First-principles data

r2SCAN+U and HSE06 predicts that monoclinic MnBF5 [C2/c] has a strongest infrared line wavenumber of 1063 cm⁻¹, an infrared intensity I_IR of the strongest IR-active phonon of 796 km/mol, a total infrared absorption intensity of 2831 km/mol and a highest polar longitudinal optical phonon frequency of 1172 cm⁻¹.
r²SCAN predicts that HfZr5 [P6/mmm] has a Drude plasma frequency of 3.8 eV, an rms Fermi velocity √⟨v_F²⟩ of 0.42 ×10⁶ m/s, a spin-summed density of states at the Fermi energy of 0.70 per eV per atom, an electron-phonon coupling parameter λ_ep of 0.46, a transport electron-phonon coupling constant of 0.46 and a phonon energy ħω where cumulative λ_tr(ω) reaches λ_tr/2 of 14 meV.
r²SCAN gives rhombohedral Ga2SrSb2O7 [R32] a frequency of the most intense Raman mode of 594 cm⁻¹, an area % of the strongest Raman peak of 26, a Raman efficiency of the strongest peak of 140 ×10⁻⁹ per cm per sr, a Raman scattering efficiency dS/dΩ summed over all modes of 520 ×10⁻⁹ per cm per sr and a ⟨ε_∞⟩ of 3.43.
r2SCAN+U gives tetragonal NiBa2O4 [I4/mmm] a vibrational free energy F_vib at T = 50 K of 45 meV atom⁻¹, a vibrational free energy F_vib at T = 100 K of 43 meV atom⁻¹, a vibrational free energy F_vib at T = 200 K of 30 meV atom⁻¹, a vibrational free energy F_vib at T = 298 K of 8 meV atom⁻¹, a vibrational free energy F_vib at T = 600 K of -101 meV atom⁻¹ and a vibrational free energy F_vib at T = 1000 K of -303 meV atom⁻¹.
r2SCAN + spin-orbit coupling gives holes in monoclinic SnBaO2 [P21/c] a thermoelectric power at 600 K and a carrier density of 1e+18 cm⁻³ of 637 μV K⁻¹, a thermoelectric power at 600 K and a carrier density of 1e+19 cm⁻³ of 439 μV K⁻¹, a thermoelectric power at 600 K and a carrier density of 1e+20 cm⁻³ of 244 μV K⁻¹ and a thermoelectric power at 600 K and a carrier density of 1e+21 cm⁻³ of 80 μV K⁻¹.
HSE06 + spin-orbit coupling gives holes in cubic CaB6 (calcium boride) [Pm-3m] a thermoelectric power at 300 K and a carrier density of 1e+18 cm⁻³ of 479 μV K⁻¹, a thermoelectric power at 300 K and a carrier density of 1e+19 cm⁻³ of 284 μV K⁻¹, a thermoelectric power at 300 K and a carrier density of 1e+20 cm⁻³ of 115 μV K⁻¹ and a thermoelectric power at 300 K and a carrier density of 1e+21 cm⁻³ of 36 μV K⁻¹.
r²SCAN gives defect chalcopyrite zinc selenogallate a specific heat capacity at constant volume c_V (T = 298 K) of 0.316 J/(g K).
r2SCAN + spin-orbit coupling gives n-type carriers in monoclinic SnCdAg2S4 [Pm] (remark: The undoped crystal's own electrons and holes change the coefficient by 10 μV/K or more up to 10¹⁹ per cm³ at 300 K, up to 10¹⁹ at 600 K and up to 10²⁰ at 900 K, and the second set's often at heavier doping and lower temperature too. Those values hang on the gap, and on giving electrons and holes the same relaxation time. r2SCAN can close a real gap. HSE06 gives these bands a gap of 0.41 eV) a thermoelectric power at 600 K and a carrier density of 1e+18 cm⁻³ of -40 μV K⁻¹, a thermoelectric power at 600 K and a carrier density of 1e+19 cm⁻³ of -58 μV K⁻¹ and a thermoelectric power at 600 K and a carrier density of 1e+20 cm⁻³ of -82 μV K⁻¹.
r²SCAN gives Li10N3Br [P-6m2] (remark: signs depend on the cell's orientation) a frequency-doubling coefficient d22 of -0.76 pm/V.
r2SCAN+rVV10 gives orthorhombic CrGaSe3 [Cmc21] (for T = 300 K) a median heat-carrier MFP of 90 nm, a median heat-carrier speed of 2.2 km/s and a median lifetime of heat-carrying phonons of 36 ps.
r2SCAN and HSE06 predicts that CaCu3O4 [Cmmm] has a strongest infrared line wavenumber of 560 cm⁻¹, an infrared intensity I_IR of the strongest IR-active phonon of 1608 km/mol, a total infrared absorption intensity of 4545 km/mol and a highest polar longitudinal optical phonon frequency of 702 cm⁻¹.
r²SCAN predicts that Ca4SiP4 [P42/nmc] (at 300 K) has a lattice thermal conductivity κ_L of 4.8 W/m·K, an isotopically pure lattice thermal conductivity of 4.8 W/m·K, a polycrystalline lattice thermal conductivity (100 nm grain size) of 3.0 W/m·K, a lattice heat diffusivity of 3.0 mm²/s, a volumetric specific heat at constant volume of 1.61 MJ/(m³ K) and a heat-capacity-weighted anharmonic phonon linewidth as a percentage of frequency of 1.5.
r2SCAN + spin-orbit coupling gives electrons in Ba3ZnPtO6 [R-3c] (remark: The electrons are so heavy that they may hop rather than move in bands, which the calculation assumes) a thermoelectric power at 300 K and a carrier density of 1e+18 cm⁻³ of -768 μV K⁻¹, a thermoelectric power at 300 K and a carrier density of 1e+19 cm⁻³ of -569 μV K⁻¹, a thermoelectric power at 300 K and a carrier density of 1e+20 cm⁻³ of -372 μV K⁻¹ and a thermoelectric power at 300 K and a carrier density of 1e+21 cm⁻³ of -183 μV K⁻¹.
HSE06 + spin-orbit coupling gives monoclinic AuSbO3 [C2/m] an intrinsic Seebeck coefficient at 300 K of -294 μV K⁻¹, an intrinsic Seebeck coefficient at 600 K of -164 μV K⁻¹ and an intrinsic Seebeck coefficient at 900 K of -124 μV K⁻¹.
HSE06 + spin-orbit coupling predicts that n-type carriers in α-mercury(I) molybdate has a thermoelectric power at 300 K and a carrier density of 1e+18 cm⁻³ of -575 μV K⁻¹, a thermoelectric power at 300 K and a carrier density of 1e+19 cm⁻³ of -378 μV K⁻¹, a thermoelectric power at 300 K and a carrier density of 1e+20 cm⁻³ of -191 μV K⁻¹ and a thermoelectric power at 300 K and a carrier density of 1e+21 cm⁻³ of -58 μV K⁻¹.
r²SCAN gives orthorhombic PdIrB [Fdd2] a room-temperature resistivity of 37 uOhm cm.
r2SCAN + spin-orbit coupling predicts that holes in triclinic Sr3Te4O11 [P-1] (remark: The holes are so heavy that they may hop rather than move in bands, which the calculation assumes) has a thermoelectric power at 600 K and a carrier density of 1e+18 cm⁻³ of 762 μV K⁻¹, a thermoelectric power at 600 K and a carrier density of 1e+19 cm⁻³ of 563 μV K⁻¹, a thermoelectric power at 600 K and a carrier density of 1e+20 cm⁻³ of 364 μV K⁻¹ and a thermoelectric power at 600 K and a carrier density of 1e+21 cm⁻³ of 161 μV K⁻¹.
r²SCAN predicts that La3Ir3O11 [Pn-3] has an arithmetic mean of the phonon frequencies of 335 cm⁻¹, a Debye temp. (from avg. phonon frequency) of 642 K, a largest frequency gap in the phonon band structure of 11 cm⁻¹, a vibrational zero-point energy of 62.2 meV atom⁻¹ and a specific heat capacity at constant volume c_V (T = 298 K) of 0.284 J/(g K).
r²SCAN predicts that hexagonal Nb5Ge3B [P63/mcm] has an rms vibrational amplitude of niobium along a single axis at T = 298 K of 0.058 Å, an rms vibrational amplitude of germanium along a single axis at T = 298 K of 0.063 Å and an rms vibrational amplitude of boron along a single axis at T = 298 K of 0.073 Å.
r2SCAN + spin-orbit coupling predicts that electrons in SmVO4 [I41/a] has a thermoelectric power at 900 K and a carrier density of 1e+18 cm⁻³ of -857 μV K⁻¹, a thermoelectric power at 900 K and a carrier density of 1e+19 cm⁻³ of -659 μV K⁻¹, a thermoelectric power at 900 K and a carrier density of 1e+20 cm⁻³ of -460 μV K⁻¹ and a thermoelectric power at 900 K and a carrier density of 1e+21 cm⁻³ of -262 μV K⁻¹.
r2SCAN+U and HSE06 predicts that rhombohedral Ba2MnB2O6 [R-3m] has an ε(0) of 13.
r2SCAN+rVV10 predicts that orthorhombic CsI3 (caesium triiodide) [Pnma] has a vibrational free energy F_vib at T = 50 K of 8 meV atom⁻¹, a vibrational free energy F_vib at T = 100 K of -5 meV atom⁻¹, a vibrational free energy F_vib at T = 200 K of -47 meV atom⁻¹, a vibrational free energy F_vib at T = 298 K of -102 meV atom⁻¹, a vibrational free energy F_vib at T = 600 K of -314 meV atom⁻¹ and a vibrational free energy F_vib at T = 1000 K of -656 meV atom⁻¹.
HSE06 predicts that trigonal NbTaCaO6 [P-31c] has an ε_inf of 3.92, a refractive index n of 1.98, a refractive index anisotropy (Δn) of 0.338, a reflectance in the transparent region below the gap of 0.108 and a clamped-ion polarisability of 14.1 Å³ per formula unit.
HSE06 + spin-orbit coupling gives AgRhS2 [R-3m] an intrinsic carrier concentration at 900 K of 1.3e+16 cm^-3.